First-principles data

Q: What does v2-sregTM give for Pt3Ag [P-6m2]?
A: The density of states within about 0.4 eV of the Fermi level is 1.086 states/eV per atom.

Task: estimate the DFT-HSE06 result for FeBi2F8 (iron bismuth fluoride) [No. 12].
Answer: lattice constant a 9.987 Å, lattice constant b 7.340 Å, lattice constant c 4.774 Å, density 6.320 g/cm³, mean distance to the nearest neighbour 2.106 Å and β of the conventional cell 110.0 °